Compound, Symmetry, Case, Functional, Remark, Result, observed
Al2 Ga2 Sr3, C2/m, "Cd_Al center, 1/8 substitution", HSE06, -, density of states within about 0.4 eV of the Fermi level 0.501 states/eV per atom, -
Ag3 Al4 Ba2 Zn1, P-4m2, -, rev-vdW-DF2, -, density of states within about 0.4 eV of the Fermi level 0.617 states/eV per atom, -
Ca2 Cd1 I6, C2/m, "V_I^0 center (next to 2 Ca and 1 Cd), 27 atoms per supercell", rVV10, -, calculated widest gap near the Fermi level 1.237 eV; calculated gap between filled and empty levels 0.000 eV, -
Nb4 Sn3, I4/mmm, "V_Nb^0 center (10-fold site), 35-atom host supercell, Nb-rich regime", r2SCAN, -, formation energy 2.0 eV, -
Ru1 Sn2, I4/mcm, "Os_Ru center, doped with 25% osmium", rSCAN, -, density of states within about 0.4 eV of the Fermi level 0.605 states/eV per atom, -
As1 Ga3 Pt4 Sr2, C222, -, PBEsol, -, density of states within about 0.4 eV of the Fermi level 0.393 states/eV per atom, -
Cu4 Nb3 Ti4 W1, I4mm, -, PET-OMat-S (machine-learned potential), -, shear modulus (Hill average) 44.19 GPa; Young's modulus (Hill average) 120.3 GPa; highest zone-centre vibration of the computed cell 257.4 cm⁻¹; energy of mixing from TiWCu and TiNbCu in the P4/nmm structure 2.083 meV/atom; Poisson's ratio (Hill average) 0.361; longitudinal speed of sound in a polycrystal 5.006 km/s, -
Cd3 Mg1 O6 Zn2, Pm, "V_Cd^0 center (site 3 of 3), 24 atoms per supercell", r2SCAN, -, calculated widest gap near the Fermi level 0.467 eV; calculated gap between filled and empty levels 0.059 eV, -
Ge4 Ir3 Pt1, Pm, "V_Ir^0 center (site 1 of 3), 32-site supercell, all Δμ = 0 relative to the elemental phases", BLYP, doubtful: it includes the strain energy of another functional's geometry, formation energy -0.3 eV, -
N1 O2 Sr1 Ta1, P4mm, -, DD-RSH-CAM, -, calculated widest gap near the Fermi level 3.242 eV; calculated gap between filled and empty levels 3.242 eV, "N1 O2 Sr1 Ta1 (perovskite, I4/mcm): optical gap 2.1 eV (powder, 298 K, diffuse reflectance onset)"
Ir3 Y2 Zn1, R-3m, -, r²SCAN+rVV10, -, density of states within about 0.4 eV of the Fermi level 0.663 states/eV per atom, -
Sc2CoIn, P4/mmm, "(110) surface, 4.5 Å film", PBEsol, -, work function 3.7 eV, -
Co1 Ni1, P-3m1, "(10-11) surface plane, 4.1-Å-thick slab", EAM (force field), -, surface energy 3.8 J/m2, -
ordered In0.125Ga0.25Al0.625N, Pmm2, "Ga_Al^0 center (site 4 of 4), 32-site supercell, all Δμ = 0 relative to the elemental phases", r²SCAN+rVV10, -, formation energy 2.5 eV, -
K2SnBr4, C2/m, "(100) surface, 12.4 Å film", HSE06, -, calculated smallest direct gap 3.787 eV, -
Rh2Sn, Pnma, "(110) surface, 10.0 Å film", HSE06, -, calculated band gap 0.0 eV, -
IrCuIn4, Fmmm, "neutral Ir vacancy, 24-atom cell", r2SCAN, -, mean outward shift of the defect site's first shell of neighbours -0.039 Å; largest shift of a host atom 0.049 Å, -
TbIr2Si2, P4/nmm, "(100) surface, 6.1 Å film", HSE06, -, density of states within about 0.2 eV of the Fermi level 0.293 states/eV per atom; spin polarisation near the Fermi level 16.68 %; largest spin moment on one atom 5.969 μB, -
zinc-blende Si0.5Ge0.5, -, "Nb_Si center, 1/27 substitution", r²SCAN+rVV10, doubtful, substitution energy 2.8 eV, -
SrCa2Ga2, I4/mmm, "(100) surface, 9.7 Å film", r2SCAN, -, density of states within about 0.2 eV of the Fermi level 0.751 states/eV per atom, -
vanadium metal (V), Im-3m, "(1 1 1) surface plane, 16.2-Å-thick slab", r²SCAN+D3(BJ), -, work function 3.9 eV, V (Im-3m): work function 4.12 eV (thermionic)
S3 Te1 V1 W1, P3m1, "S_Te^0 center (next to 3 W), 36-site supercell, all Δμ = 0 relative to the elemental phases", SCAN+rVV10, doubtful: it includes the strain energy of another functional's geometry, formation energy -1.5 eV, -
Ba1 Cu2 Ni1, R-3m, -, HSE06, -, density of states within about 0.2 eV of the Fermi level 0.367 states/eV per atom; mean Fermi velocity 6.407 10⁵ m/s, -
ordered Cu2Hf0.5Zr0.5Se3, Pm, -, PBE0, -, calculated band gap 1.8 eV, -